DFT results

Compound & Symmetry & Case & Theory & Remark & Result \\
\hline
VNbO$_5$ & P4/nmm & +2% uniaxial strain along [001] & DFT-r2SCAN & doubtful & hole conductivity effective mass (directional harmonic mean) 2.099 m₀ \\
La2Al2Ge & Cmcm & - & DFT-r2SCAN & - & calculated bandgap energy 0.0 eV \\
SnLa$_2$O$_2$ & I4/mmm & - & HISS+SOC & - & calculated bandgap energy 0.0 eV \\
ordered Zn$_{0.2}$Hg$_{0.8}$Se$_{0.2}$Te$_{0.8}$ & Imm2 & - & DFT (LDA) & - & atomic volume 30 Å^3/atom \\
Ge2Zn2STe3 & P4/mmm & - & DFT (LDA) & - & density of states N(E) averaged over approximately E$_F$ ± 0.2 eV 0.261 states/eV per atom \\
Bi$_2$ScBa$_3$O$_9$ & P-3m1 & - & MACE-MPA-0 (machine-learned potential) & - & G$_{Hill}$ 71.39 GPa; VRH Young's modulus 177.2 GPa; elastic stiffness c11 204.5 GPa; elastic stiffness c12 65.09 GPa; elastic stiffness c13 71.11 GPa; elastic stiffness c33 203.1 GPa \\
Cu$_2$AuGeTe$_4$ & I-42m & +2% biaxial strain in the (001) plane & DFT-r2SCAN & - & density of states N(E) averaged over approximately E$_F$ ± 0.2 eV 0.489 states/eV per atom; energy relative to the unstrained structure 3.689 meV atom⁻¹; mean in-plane normal stress in the tension-positive convention 1.046 GPa \\
GePb$_{11}$ & P31m & - & MN12-SX & - & calculated bandgap energy 0.0 eV \\
AgZrMg & P4/nmm & - & HISS & - & atomic volume 21 Å^3/atom \\
Co$_2$O & P-31m & - & DFT-r2SCAN & - & density 7.023 g/cm3; average nearest-neighbor distance 2.027 Å; cell length a 4.766 Å; c-axis lattice parameter 4.827 Å; mean bond length between the O site and its 6 nearest neighbours 2.042 Å \\
C$_2$F$_3$N & Cmc2$_1$ & at 3 GPa & r²SCAN+D3(BJ) & - & calculated bandgap energy 7.4 eV \\
Pt$_2$Co$_2$Fe$_3$Mn$_3$ & P4mm & - & DFT-r2SCAN & doubtful & atomic volume 13 Å^3/atom \\